Computed values

Task: estimate the PBE result for trigonal Cu2AlGaO4 (space group P-3m1) (remark: without LO-TO splitting).
Answer: highest zone-center phonon frequency 746 cm⁻¹

Task: estimate the HSE03 result for Ba2ZrTiO6 (space group P4/mmm) (at 4 GPa).
Answer: theoretical smallest direct gap 3.700 eV